Calculations on YNi2Al (P63/mmc) with HSEsol yield a calculated VBM–CBM gap of 0.00 eV.
With DFT-HSE06, we obtain for monoclinic CdMg₃S₂Te₂ (Pm) (ε_biax = +0.75% in the (001) plane) a calculated VBM–CBM gap of 1.89 eV.
Calculations on orthorhombic Ga₅P₂As₂Sb (Imm2) with rev-vdW-DF2 yield a calculated VBM–CBM gap of 0.19 eV.
With DFT-HSE06, we obtain for triclinic Al₃GaS₆ (P1) a calculated VBM–CBM gap of 3.56 eV.
Calculations on cubic MnRhPtAl (F4̄3m) with AM05+SOC yield a calculated VBM–CBM gap of 0.00 eV.
With DFT (LDA), we obtain for tetragonal Ti₃Si₂ (P4/mbm) a calculated VBM–CBM gap of 0.00 eV.
Calculations on tetragonal ScAuAg (I4mm) (+2% uniaxial strain parallel to [110]) with DFT (LDA) yield a calculated VBM–CBM gap of 0.00 eV.
Calculations on rhombohedral Ba₂CaB₂O₆ (R3̄m) with DFT-PBEsol yield a calculated VBM–CBM gap of 4.31 eV.
Calculations on cubic Zn₄N (Pm3̄m) with DFT-HSE06 yield a calculated VBM–CBM gap of 0.00 eV.
With r2SCAN+SOC, we obtain for hexagonal CsAgTe (P6̄m2) a calculated VBM–CBM gap of 0.72 eV.
Calculations on trigonal Lu₃Sb₂S (P3̄m1) (at the lattice parameters of Sc₃Sb₂S) with DFT-r2SCAN yield a calculated VBM–CBM gap of 0.00 eV.
With DFT-PBEsol, we obtain for rhombohedral WMoO₆ (R3m) (+2% uniaxial strain parallel to [0001]) a calculated VBM–CBM gap of 1.87 eV.
With M11, we obtain for zinc-blende beryllium selenide (F4̄3m) a calculated VBM–CBM gap of 7.66 eV. When it is measured, the band gap is 4.2 eV.
With DFT-HSE06, we obtain for hexagonal RbSrCO₃F (P6̄m2) (ε_biax = +1% in the (101̄0) plane) a calculated VBM–CBM gap of 5.91 eV.
Calculations on caesium silver indium chloride double perovskite with DFT-HSE06 yield a calculated VBM–CBM gap of 2.42 eV.
Calculations on cubic YRhS (F4̄3m) with HSE12 yield a calculated VBM–CBM gap of 0.55 eV.